Calculated properties

[PBEsol] Hf2VIn (P4/mmm, #123): formation energy = -0.1 eV/atom
[LDA] Pt3PdS8 (R-3m, #166) (remark: doubtful: it includes the strain energy of another functional's geometry): formation energy = -0.6 eV/atom
[PBEsol] Pt2NiSi (Fmmm, #69): formation energy = -0.6 eV/atom
[mBEEF] MoReSe4 (P-6m2, #187) (remark: doubtful: it includes the strain energy of another functional's geometry): formation energy = -0.2 eV/atom
[LAK] MgHfN2 (I41/amd) (remark: doubtful: it includes the strain energy of another functional's geometry): formation energy = -1.7 eV/atom
[LDA] ordered PbI1.5Br0.5 (P-3m1, #164): formation energy = -0.8 eV/atom
[PBEsol] HfCuIn (P-62m): formation energy = -0.2 eV/atom
[SevenNet-0 (machine-learned potential)] Hf6RhIn2 (P-62m): formation energy = -0.3 eV/atom
[HSE06] In4AlN3As2 (Cm, #8) (remark: doubtful: it includes the strain energy of another functional's geometry): formation energy = -0.1 eV/atom
[r2SCAN] CsTaBr6 (C2/m): formation energy = -1.5 eV/atom
[PBEsol] ordered Na0.25Li0.75O (P-1, #2), P-1 atomic arrangement with 56% mixed pairs (remark: doubtful: a label or description may not fit the structure that was computed): formation energy = -1.3 eV/atom
[TM] Ag3Sn2Sb (P4/mmm) (remark: doubtful: it includes the strain energy of another functional's geometry): formation energy = 0.0 eV/atom
[GAM] Fe6In2SnSb (P-6m2, #187): formation energy = 0.3 eV/atom
[r2SCAN] Mg2HgS2Te (I-4m2): formation energy = -1.0 eV/atom
[r2SCAN] ZrPdCuIn (P-43m, #215): formation energy = -0.5 eV/atom
[vdW-DF-cx] In2CF2 (R-3m) (remark: doubtful: it includes the strain energy of another functional's geometry): formation energy = -0.8 eV/atom
[PBEsol+D3(BJ)] CsAuTeSe2 (C2/c, #15) (remark: doubtful: it includes the strain energy of another functional's geometry): formation energy = -0.4 eV/atom
[r2SCAN] V2Mn4GeSi (P4/mmm, #123): formation energy = -0.1 eV/atom
[rVV10] C12H4F4I2O2 (P-1, #2): formation energy = -0.4 eV/atom
[PBEsol] CaMgAg3AuIn2 (R3m, #160), R3m atomic arrangement with 50% mixed pairs: formation energy = -0.3 eV/atom
[PET-OMat-S (machine-learned potential)] Zr3Ta5N6 (C2/m, #12): formation energy = -1.1 eV/atom
[RPA@PBEsol] Ti2CrN (R3m, #160) (remark: doubtful: it includes the strain energy of another functional's geometry): formation energy = -0.7 eV/atom
[RPA@r²SCAN] BAl2N2As (P3m1, #156): formation energy = -1.0 eV/atom
[BLYP] PtB2SiO6 (R-3, #148) (remark: doubtful: it includes the strain energy of another functional's geometry): formation energy = -1.8 eV/atom
[r²SCAN+rVV10] SnSTe (P-6m2, #187): formation energy = -0.1 eV/atom
[RPA@r²SCAN] Rb2ZnH4 (I4/mmm) (remark: doubtful: it includes the strain energy of another functional's geometry): formation energy = -0.1 eV/atom
[AM05] Ti3VC4 (Cmmm) (remark: doubtful: it includes the strain energy of another functional's geometry): formation energy = -0.8 eV/atom
[AM05] GaBiO4 (Cmmm, #65) (remark: doubtful: it includes the strain energy of another functional's geometry): formation energy = -1.1 eV/atom
[N12] LuCuAl4Ge2 (R-3m, #166) (remark: doubtful: it includes the strain energy of another functional's geometry): formation energy = -0.3 eV/atom
[SevenNet-l3i5 (machine-learned potential)] RuAuNi4Si6 (Pmm2): formation energy = -0.3 eV/atom
[SOGGA11] YC (Cmcm, #63): formation energy = -0.2 eV/atom
[PBEsol] Ba2Cu4In3Ga (P-4m2): formation energy = -0.2 eV/atom